Simulation summary

cation–anion codoped Pca2₁ HfO2 (V on 3.12% of cation sites, N on 1.56% of anion sites), fully relaxed, one Hf31VO63N special quasirandom structure (SQS), single-domain, x_1 along the long axis and x_3 along P, with P referenced to fluorite by r2SCAN+rVV10 (remark: not checked against measurements) -> elastic stiffness C11 361 GPa, elastic stiffness C22 399 GPa, elastic stiffness C33 396 GPa, elastic stiffness C23 123 GPa, elastic stiffness C13 98 GPa, elastic stiffness C12 131 GPa
w-GaN:La with La at 33.3% of cation sites, (0001) monodomain film, in-plane biaxial strain 0%, a single quasi-random Ga32La16N48 configuration by r²SCAN (remark: not checked against measurements) -> elastic stiffness C11 176 GPa, elastic stiffness C12 100 GPa, elastic stiffness C13 99 GPa, elastic stiffness C33 209 GPa, elastic stiffness C44 36 GPa
w-GaN:Gd with Gd at 33.3% of cation sites, (0001) monodomain film, in-plane biaxial strain +1%, a single quasi-random Ga32Gd16N48 configuration by r2SCAN+rVV10 (remark: not checked against measurements) -> elastic stiffness C11 220 GPa, elastic stiffness C12 118 GPa, elastic stiffness C13 111 GPa, elastic stiffness C33 216 GPa, elastic stiffness C44 62 GPa
w-GaN:B with B at 16.7% of cation sites, (0001) monodomain film, in-plane biaxial strain +3%, a single quasi-random Ga40B8N48 configuration by r²SCAN (remark: not checked against measurements) -> elastic stiffness C11 325 GPa, elastic stiffness C12 92 GPa, elastic stiffness C13 92 GPa, elastic stiffness C33 385 GPa, elastic stiffness C44 111 GPa
anion-doped polar o-ZrO2 with 3.12% of the anion sites occupied by N and 1.56% of the O sites vacant as charge compensation, monodomain (001) film under -2% biaxial epitaxial strain, Zr32O61N2 cell, long axis along 1, polarization (relative to fluorite) along 3 by DFT-LDA (remark: not checked against measurements) -> elastic stiffness C11 449 GPa, elastic stiffness C22 400 GPa, elastic stiffness C33 425 GPa, elastic stiffness C23 159 GPa, elastic stiffness C13 153 GPa, elastic stiffness C12 214 GPa
w-AlN with 6.25% O on the anion sublattice and 2.08% compensating vacancies on the cation sublattice, (0001) film at -2% biaxial strain, Al47N45O3 cell, single domain by r²SCAN (remark: not checked against measurements) -> elastic stiffness C11 426 GPa, elastic stiffness C12 162 GPa, elastic stiffness C13 105 GPa, elastic stiffness C33 421 GPa, elastic stiffness C44 110 GPa
orthorhombic Pca2_1 HfO2 with Al and Ce on 6.25% and 3.12% of the cation sites and compensating V_O on 1.56% of the O sites, fully relaxed, one Hf29Al2CeO63 special quasirandom structure (SQS), single-domain, x_1 along the long axis and x_3 along P, with P referenced to fluorite by HSE (remark: not checked against measurements) -> elastic stiffness C11 326 GPa, elastic stiffness C22 401 GPa, elastic stiffness C33 392 GPa, elastic stiffness C23 132 GPa, elastic stiffness C13 97 GPa, elastic stiffness C12 132 GPa
w-Al0.67Sc0.33N:Lu with Lu at 12.5% of cation sites, cell and ions relaxed to zero stress, one Al26Sc16Lu6N48 SQS cell, single ferroelectric domain by r²SCAN (remark: not checked against measurements) -> elastic stiffness C11 277 GPa, elastic stiffness C12 149 GPa, elastic stiffness C13 132 GPa, elastic stiffness C33 175 GPa, elastic stiffness C44 102 GPa
Ca-doped polar orthorhombic HfO2 (Pca2₁) with Ca on 3.12% of cation sites and charge-compensating vacancies on 1.56% of O sites, (001) film, 0% biaxial strain, Hf31CaO63 SQS cell, single domain, axis 1 = long axis, axis 3 ∥ P (fluorite reference) by r2SCAN+rVV10 (remark: not checked against measurements) -> elastic stiffness C11 395 GPa, elastic stiffness C22 400 GPa, elastic stiffness C33 397 GPa, elastic stiffness C23 131 GPa, elastic stiffness C13 120 GPa, elastic stiffness C12 154 GPa
wurtzite AlN alloyed with Ca and Ti at 25% and 25% of the cation sites, respectively, cell and ions relaxed to zero stress, one Al24Ca12Ti12N48 SQS cell, single ferroelectric domain by r²SCAN (remark: not checked against measurements) -> elastic stiffness C11 247 GPa, elastic stiffness C12 129 GPa, elastic stiffness C13 113 GPa, elastic stiffness C33 197 GPa, elastic stiffness C44 78 GPa
w-AlN:Y with Y at 8.33% of cation sites, (0001) monodomain film, in-plane biaxial strain +3%, a single quasi-random Al44Y4N48 configuration by r²SCAN (remark: not checked against measurements) -> elastic stiffness C11 312 GPa, elastic stiffness C12 102 GPa, elastic stiffness C13 106 GPa, elastic stiffness C33 260 GPa, elastic stiffness C44 122 GPa
ZrO2 in the polar orthorhombic Pca2_1 phase, (111) thin film under -1% epitaxial strain, equal biaxial, single-domain, Cartesian 1 along the longest lattice vector, 3 along +P with fluorite as the zero of polarization by r²SCAN (remark: not checked against measurements) -> elastic stiffness C11 387 GPa, elastic stiffness C22 395 GPa, elastic stiffness C33 383 GPa, elastic stiffness C23 131 GPa, elastic stiffness C13 116 GPa, elastic stiffness C12 154 GPa
polar orthorhombic ZrO2 (space group Pca2_1) with 12.5% of the cations replaced by Lu and 12.5% by Ta, fully relaxed, one Zr24Lu4Ta4O64 special quasirandom structure (SQS), single-domain, x_1 along the long axis and x_3 along P, with P referenced to fluorite by GGA-PBEsol (remark: not checked against measurements) -> elastic stiffness C11 345 GPa, elastic stiffness C22 366 GPa, elastic stiffness C33 351 GPa, elastic stiffness C23 122 GPa, elastic stiffness C13 105 GPa, elastic stiffness C12 137 GPa
polar orthorhombic Hf0.5Zr0.5O2 (space group Pca2_1) with 3.12% of the cations replaced by Gd and 3.12% by Ta, fully relaxed, one Hf15Zr15GdTaO64 special quasirandom structure (SQS), single-domain, x_1 along the long axis and x_3 along P, with P referenced to fluorite by r2SCAN+rVV10 (remark: not checked against measurements) -> elastic stiffness C11 381 GPa, elastic stiffness C22 398 GPa, elastic stiffness C33 382 GPa, elastic stiffness C23 129 GPa, elastic stiffness C13 112 GPa, elastic stiffness C12 149 GPa
w-GaN:Er with Er at 16.7% of cation sites, cell and ions relaxed to zero stress, one Ga40Er8N48 SQS cell, single ferroelectric domain by GGA-PBEsol (remark: not checked against measurements) -> elastic stiffness C11 279 GPa, elastic stiffness C12 127 GPa, elastic stiffness C13 110 GPa, elastic stiffness C33 273 GPa, elastic stiffness C44 74 GPa
wurtzite Al0.67Sc0.33N alloyed with Mg and Ti at 4.17% and 4.17% of the cation sites, respectively, cell and ions relaxed to zero stress, one Al28Sc16Ti2Mg2N48 SQS cell, single ferroelectric domain by HSE (remark: not checked against measurements) -> elastic stiffness C11 303 GPa, elastic stiffness C12 148 GPa, elastic stiffness C13 134 GPa, elastic stiffness C33 188 GPa, elastic stiffness C44 103 GPa
w-Zn0.67Mg0.33O with 8.33% La and 4.17% compensating vacancies on the cation sublattice, cell and ions relaxed to zero stress, one Zn26Mg16La4O48 SQS cell, single ferroelectric domain by HSE (remark: not checked against measurements) -> elastic stiffness C11 165 GPa, elastic stiffness C12 89 GPa, elastic stiffness C13 83 GPa, elastic stiffness C33 162 GPa, elastic stiffness C44 39 GPa
polar orthorhombic (Pca21) Hf0.5Zr0.5O2 with Ba on 3.12% of the cation sites and compensating vacancies on 1.56% of the O sites, (001) film at +3% biaxial strain, one quasi-random Zr16Hf15BaO63 cell, single domain, axis 1 the long one and 3 along the polarization as counted from fluorite by r2SCAN+rVV10 (remark: not checked against measurements) -> elastic stiffness C11 58 GPa, elastic stiffness C22 296 GPa, elastic stiffness C33 302 GPa, elastic stiffness C23 75 GPa, elastic stiffness C13 2 GPa, elastic stiffness C12 -22 GPa
cation–anion codoped Pca2₁ HfO2 (Y on 6.25% of cation sites, F on 3.12% of anion sites), fully relaxed, one Hf30Y2O62F2 special quasirandom structure (SQS), single-domain, x_1 along the long axis and x_3 along P, with P referenced to fluorite by r²SCAN (remark: not checked against measurements) -> elastic stiffness C11 370 GPa, elastic stiffness C22 402 GPa, elastic stiffness C33 397 GPa, elastic stiffness C23 131 GPa, elastic stiffness C13 107 GPa, elastic stiffness C12 142 GPa
w-Al0.67Sc0.33N:B with B at 16.7% of cation sites, (0001) monodomain film, in-plane biaxial strain 0%, a single quasi-random Al24Sc16B8N48 configuration by r²SCAN (remark: not checked against measurements) -> elastic stiffness C11 289 GPa, elastic stiffness C12 150 GPa, elastic stiffness C13 121 GPa, elastic stiffness C33 207 GPa, elastic stiffness C44 96 GPa
w-Al0.75Sc0.25N:Y with Y at 16.7% of cation sites, (0001) monodomain film, in-plane biaxial strain -1%, a single quasi-random Al28Sc12Y8N48 configuration by GGA-PBEsol (remark: not checked against measurements) -> elastic stiffness C11 256 GPa, elastic stiffness C12 145 GPa, elastic stiffness C13 128 GPa, elastic stiffness C33 188 GPa, elastic stiffness C44 79 GPa
w-GaN:Gd with Gd at 41.7% of cation sites, cell and ions relaxed to zero stress, one Ga28Gd20N48 SQS cell, single ferroelectric domain by r2SCAN+rVV10 (remark: not checked against measurements) -> elastic stiffness C11 201 GPa, elastic stiffness C12 114 GPa, elastic stiffness C13 115 GPa, elastic stiffness C33 198 GPa, elastic stiffness C44 50 GPa
wurtzite AlN alloyed with Zn and Ti at 16.7% and 16.7% of the cation sites, respectively, (0001) monodomain film, in-plane biaxial strain +1%, a single quasi-random Al32Zn8Ti8N48 configuration by r²SCAN (remark: not checked against measurements) -> elastic stiffness C11 326 GPa, elastic stiffness C12 130 GPa, elastic stiffness C13 117 GPa, elastic stiffness C33 270 GPa, elastic stiffness C44 101 GPa
Ce-substituted Pca2₁ HfO2, 37.5% of cation sites, fully relaxed, one Hf20Ce12O64 special quasirandom structure (SQS), single-domain, x_1 along the long axis and x_3 along P, with P referenced to fluorite by r²SCAN (remark: not checked against measurements; the polar phase is strongly distorted) -> elastic stiffness C11 283 GPa, elastic stiffness C22 374 GPa, elastic stiffness C33 380 GPa, elastic stiffness C23 141 GPa, elastic stiffness C13 103 GPa, elastic stiffness C12 118 GPa
w-Al0.83Sc0.17N:In with In at 4.17% of cation sites, cell and ions relaxed to zero stress, one Al38Sc8In2N48 SQS cell, single ferroelectric domain by r²SCAN (remark: not checked against measurements) -> elastic stiffness C11 341 GPa, elastic stiffness C12 140 GPa, elastic stiffness C13 121 GPa, elastic stiffness C33 291 GPa, elastic stiffness C44 105 GPa
wurtzite GaN alloyed with Li and Ti at 12.5% and 25% of the cation sites, respectively, cell and ions relaxed to zero stress, one Ga30Ti12Li6N48 SQS cell, single ferroelectric domain by r2SCAN+rVV10 (remark: not checked against measurements) -> elastic stiffness C11 279 GPa, elastic stiffness C12 125 GPa, elastic stiffness C13 105 GPa, elastic stiffness C33 236 GPa, elastic stiffness C44 78 GPa
wurtzite AlN with 2.08% Si on the cation sublattice and 2.08% C on the anion sublattice, cell and ions relaxed to zero stress, one Al47SiCN47 SQS cell, single ferroelectric domain by r2SCAN+rVV10 (remark: not checked against measurements) -> elastic stiffness C11 409 GPa, elastic stiffness C12 140 GPa, elastic stiffness C13 107 GPa, elastic stiffness C33 385 GPa, elastic stiffness C44 123 GPa
wurtzite AlN alloyed with Zn and Zr at 12.5% and 12.5% of the cation sites, respectively, cell and ions relaxed to zero stress, one Al36Zn6Zr6N48 SQS cell, single ferroelectric domain by GGA-PBEsol (remark: not checked against measurements) -> elastic stiffness C11 317 GPa, elastic stiffness C12 143 GPa, elastic stiffness C13 120 GPa, elastic stiffness C33 251 GPa, elastic stiffness C44 92 GPa
polar orthorhombic Hf0.5Zr0.5O2 (space group Pca2_1) with 3.12% of the cations replaced by Al and 3.12% by Ta, fully relaxed, one Hf15Zr15AlTaO64 special quasirandom structure (SQS), single-domain, x_1 along the long axis and x_3 along P, with P referenced to fluorite by HSE (remark: not checked against measurements) -> elastic stiffness C11 330 GPa, elastic stiffness C22 406 GPa, elastic stiffness C33 403 GPa, elastic stiffness C23 130 GPa, elastic stiffness C13 91 GPa, elastic stiffness C12 125 GPa
w-Al0.75Sc0.25N:Lu with Lu at 12.5% of cation sites, cell and ions relaxed to zero stress, one Al30Sc12Lu6N48 SQS cell, single ferroelectric domain by DFT-LDA (remark: not checked against measurements) -> elastic stiffness C11 290 GPa, elastic stiffness C12 159 GPa, elastic stiffness C13 139 GPa, elastic stiffness C33 183 GPa, elastic stiffness C44 101 GPa
w-Al0.83Sc0.17N:Y with Y at 8.33% of cation sites, cell and ions relaxed to zero stress, one Al36Sc8Y4N48 SQS cell, single ferroelectric domain by HSE (remark: not checked against measurements) -> elastic stiffness C11 313 GPa, elastic stiffness C12 148 GPa, elastic stiffness C13 127 GPa, elastic stiffness C33 247 GPa, elastic stiffness C44 101 GPa
La-doped polar orthorhombic ZrO2 (Pca2₁) with La on 6.25% of cation sites and charge-compensating vacancies on 1.56% of O sites, (111) film, -1% biaxial strain, Zr30La2O63 SQS cell, single domain, axis 1 = long axis, axis 3 ∥ P (fluorite reference) by GGA-PBEsol (remark: not checked against measurements) -> elastic stiffness C11 352 GPa, elastic stiffness C22 348 GPa, elastic stiffness C33 347 GPa, elastic stiffness C23 124 GPa, elastic stiffness C13 119 GPa, elastic stiffness C12 145 GPa